Simulation summary

Crystal & Case & Method & Remark & Coverage-induced shift of the transition-state energy from its clean-surface value, both relative to the gas phase [eV] \\
\hline
the reaction CH3CH(CH3)OH* → CH3CH(CH3)O* + H* on Ir(111) precovered with 1.9 (Cp) per nm² & 1.61 nm² cell & optB88-vdW//rev-vdW-DF2 & the same calculation in rev-vdW-DF2 missed its lab check on clean surfaces' barriers; the layer has a lower arrangement that the search missed; it binds differently on the clean surface; the clean surface's cell may differ in width & 0.00 \\